DFT results

compound, case, functional, remark, "C 1s BE (vs. E_vac of the adsorbate-free surface, one-point calibration to experiment) [eV]"
pristine (101) facet of anatase TiO2, "C atom (bonded to 3 H and Si; one of 2 alike) of intact adsorbed SiMe2(NMe2)2, surface coverage 0.86 nm⁻²", PBEsol ΔSCF on r2SCAN+rVV10 geometries, "its lab check passed, but had no case like this", 289.82